DFT results

With r2SCAN+rVV10, we obtain for monoclinic Rb3Ba2US6 [C2/m, monoclinic] a Rb 4p electron count per atom (filled states) of 6.0, an occupied Rb 4p band center relative to the valence band maximum of -10.58 eV, a Ba 5p electron count per atom (filled states) of 6.0, an occupied Ba 5p band center relative to the valence band maximum of -12.08 eV, a U 6d electron count per atom (filled states) of 2.7 and a U 5f electron count per atom (filled states) of 2.8.
With r2SCAN, we obtain for tetragonal ScFe4B4 [P42/n, tetragonal] a ρ_calc of 5.72 g/cm3.
With r2SCAN, we obtain for orthorhombic Ta2Ge [Pnma, orthorhombic] a C_abs/V of a small sphere in water (400–700 nm) of 13 μm²/μm³ and a C_abs/V of a small sphere in water (700–1350 nm) of 4.3 μm²/μm³.
With r2SCAN, we obtain for rhombohedral Zn2Ga4Al [R-3m, rhombohedral] a real relative permittivity (n² − k²) at 633 nm of -56 and an imaginary part of the dielectric function at 633 nm of 18.
With r2SCAN, we obtain for cubic NiRhCuIn [F-43m, cubic] (remark: metallic, and in good metals electrons carry most of the heat) a B/G of 3.27, a compressional wave velocity of 4.91 km s⁻¹, a transverse sound velocity of 2.29 km s⁻¹, a Debye-averaged speed of sound of 2.58 km s⁻¹, a Debye temp. of 319 K and a κL,min of 0.91 W/m·K.
Calculations on Zr2FeAg [P4/mmm] with r2SCAN yield a ħω_p of 4.13 eV, a square root of the mean-square Fermi velocity of 3.76 ×10⁵ m/s, a product of resistivity and mean free path of 11.5 ×10⁻¹⁶ Ω m², a minimum plasma energy ħω_p of 3.31 eV, a largest principal plasma frequency of 4.48 eV and a ρ0λ along the best axis of 10.0 ×10⁻¹⁶ Ω m².
Calculations on tetragonal Sc3Pd2Ag [P4/mmm, tetragonal] with r2SCAN yield a mean Sc Bader volume of 11.3 Å³, a mean Pd Bader volume of 25.5 Å³ and a mean Ag Bader volume of 26.3 Å³.
With r2SCAN+U, we obtain for monoclinic FrWF6 [C2/c, monoclinic] an electron effective mass for density of states calculations of 20 m₀, a Nc at 300 K of 2.2e+21 cm⁻³, a CB1–CB2 separation within the CBM spin channel of 0.00 eV, an energy offset to the CBM of the other spin channel of 0.47 eV, a valence band DOS mass of 18 m₀ and a valence-band effective DOS at 300 K of 1.9e+21 cm⁻³.
Calculations on orthorhombic Pt3Ag [Cmmm, orthorhombic] with r2SCAN yield an average QTAIM charge of Pt of -0.11 e and an average QTAIM charge of Ag of 0.32 e.
Calculations on monoclinic BaAgScTe3 [P21/m, monoclinic] with r2SCAN+rVV10 shifted to the HSE06 gap yield a 589 nm refractive index along an indicatrix axis inclined at 28° to a of 3.27, a refractive index nb at 589 nm of 3.56 and a principal refractive index at 589 nm (axis inclined 45° to c) of 3.78.
With r2SCAN+rVV10, we obtain for Ca2Eu2Bi2O [I4/mmm] a net spin moment of 0.00 Bohr magnetons per atom.
Calculations on Ba4Bi2O [P21/m] with r2SCAN shifted to the HSE06 gap + SOC yield a static refractive index n(0) of 3.18, an ion-clamped dielectric constant of 10.1, a refractive index at 589 nm of 3.33, an optical birefringence (λ → ∞) of 0.130, a 589 nm birefringence of 0.113 and a lowest photon energy with direct absorption coefficient α_dir ≥ 1 μm⁻¹ of 0.86 eV.
With r2SCAN, we obtain for the 193Ir Mössbauer spectrum of Ir2Zn3Sn2 [P63/mmc] an average isomer shift relative to Ir metal of 0.15 mm/s.
Calculations on trigonal Ba2HgZnO2Se2 [P3m1, trigonal] with r2SCAN yield an electron effective mass of 0.22 m₀.
Calculations on orthorhombic SrPdIn [Pnma, orthorhombic] with r2SCAN yield an elastic stiffness C11 of 82.6 GPa, an elastic stiffness C12 of 43.2 GPa, an elastic stiffness C13 of 39.9 GPa, an elastic stiffness C22 of 80.6 GPa, an elastic stiffness C23 of 52.9 GPa and an elastic stiffness C33 of 86.5 GPa.
Calculations on triclinic K10Be4O9 [P-1, triclinic] with HSE06 yield a calculated direct gap Eg^dir of 4.15 eV and a calculated SOC-corrected band gap of 4.06 eV.
With r2SCAN, we obtain for tetragonal Cu7Ag [I4/mmm, tetragonal] a lightness in the CIE L*a*b* color space of 86, an a* coordinate in CIELAB color space of 1, a b* value of 8 and a chroma (C*ab) of 8.
With r2SCAN, we obtain for tetragonal Mn2FeGa [P4/mmm, tetragonal] a modulus of elasticity in shear of 60.4 GPa, a Young's modulus (Y) of 150 GPa, a Poisson's ratio ν of 0.24, a ρ_calc of 7.35 g/cm3, a modulus of hydrostatic compression of 97.7 GPa and an A^U of 2.3.
Calculations on rhombohedral Ti2V3Ru [R-3m, rhombohedral] with r2SCAN yield a ħω_p of 3.35 eV, a square root of the mean-square Fermi velocity of 3.29 ×10⁵ m/s, a product of resistivity and mean free path of 16.1 ×10⁻¹⁶ Ω m², a minimum plasma energy ħω_p of 3.22 eV, a largest principal plasma frequency of 3.60 eV and a ρ0λ along the best axis of 13.1 ×10⁻¹⁶ Ω m².
Calculations on Rb2Tl4O7 [P-31m] with HSE06 yield a calculated direct gap Eg^dir of 1.19 eV, a calculated SOC-corrected band gap of 1.11 eV and a calculated minimum direct band gap with spin-orbit coupling of 1.15 eV.
With r2SCAN+U, we obtain for monoclinic Ba3ScMo2O9 [Cm, monoclinic] a largest sphere-integrated spin magnetisation of 1.02 μB.
With r2SCAN, we obtain for trigonal RbBiHgF6 [P312, trigonal] an E above hull of 79 meV/atom, a cohesive energy per atom of 3.28 eV per atom, a ρ_calc of 5.33 g/cm3 and a formation energy E_f calculated with spin–orbit coupling (SOC) of -2.236 eV per atom.
Calculations on rhombohedral Ba2Zn2I [R-3m, rhombohedral] with r2SCAN+rVV10 yield a magnitude of the Zn quadrupole coupling constant of 18.1 MHz, a maximum zinc nuclear quadrupole resonance (NQR) frequency of 5.44 MHz, a Vzz at the I nucleus of 2.82 ×10²¹ V/m², an I quadrupolar asymmetry parameter ηQ of 0.00, a magnitude of the I quadrupole coupling constant of 46.9 MHz and a maximum iodine nuclear quadrupole resonance (NQR) frequency of 14.1 MHz.
With r2SCAN, we obtain for cubic V4SiSe4S4 [F-43m, cubic] a Vzz at the V nucleus of -2.31 ×10²¹ V/m², a V quadrupolar asymmetry parameter ηQ of 0.25, a magnitude of the V quadrupole coupling constant of 2.91 MHz, a maximum vanadium nuclear quadrupole resonance (NQR) frequency of 0.619 MHz, a Vzz at the Si nucleus of 0.071 ×10²¹ V/m² and a Si quadrupolar asymmetry parameter ηQ of 0.00.